First-principles data

P21/c-phase Hf0.5Zr0.5O2 with 6.25% of the cation sites taken by Al and 3.12% of the anion sites taken by F, stress-free, one quasi-random Hf15Zr15Al2O62F2 cell | r2SCAN+rVV10 (remark: not checked against measurements) | energy relative to the polar Pca21 phase: -37.7 meV per formula unit
Hf0.5Zr0.5O2 in the centrosymmetric orthorhombic Pbcn structure with scandium substituting for 3.12% of the cations and hydrogen for 1.56% of the anions, stress-free, one quasi-random Zr16Hf15ScO63H cell | DFT-PBEsol (remark: not checked against measurements) | energy relative to the polar Pca21 phase: 92.8 meV per formula unit
antipolar Hf0.5Zr0.5O2 (orthorhombic, Pbca, No. 61) with site occupancies of 6.25% Sc (cation) and 3.12% H (anion), stress-free, one quasi-random Hf15Zr15Sc2O62H2 cell | DFT-r2SCAN (remark: not checked against measurements) | energy relative to the polar Pca21 phase: -9.2 meV per formula unit
monoclinic ZrO2, space group P21/c, with Sr on 3.12% and W on 3.12% of cation sites, stress-free, one quasi-random Zr30SrWO64 cell | DFT-PBEsol (remark: not checked against measurements) | energy relative to the polar Pca21 phase: -43.6 meV per formula unit
monoclinic (P21/c) Hf0.5Zr0.5O2 with Al on 3.12% of the cation sites, Gd on 3.12% of the cation sites and compensating vacancies on 1.56% of the O sites, stress-free, one quasi-random Hf15Zr15AlGdO63 cell | r2SCAN+rVV10 (remark: not checked against measurements) | energy relative to the polar Pca21 phase: -36.0 meV per formula unit
tetragonal phase of HfO2 (space group P42/nmc) with N and H substituted on 1.56% and 1.56% of the anion sites, respectively, stress-free, Hf32O62NH cell | DFT-r2SCAN (remark: the same calculation in r2SCAN+rVV10 missed its lab check) | energy relative to the polar Pca21 phase: 80.3 meV per formula unit
P42/nmc-phase Hf0.5Zr0.5O2 whose cation sites are 3.12% Al and whose anion sites are 1.56% H, stress-free, one quasi-random Zr16Hf15AlO63H cell | DFT-PBEsol (remark: the same calculation in r2SCAN+rVV10 missed its lab check) | energy relative to the polar Pca21 phase: 37.0 meV per formula unit
La/Mo-codoped ZrO2 in the antipolar Pbca phase, 6.25 cation% La and 3.12 cation% Mo, stress-free, one quasi-random Zr29La2MoO64 cell | DFT-PBEsol (remark: not checked against measurements) | energy relative to the polar Pca21 phase: -10.5 meV per formula unit